Computed values

V3(BO3)2 in Pnnm | DFT (r2SCAN) | maximum on-site magnetic moment: 2.19 Bohr magnetons | spontaneous magnetization: 0.00 T | energetic preference for ferromagnetism over the lowest-lying alternative ordering: -108 meV per magnetic atom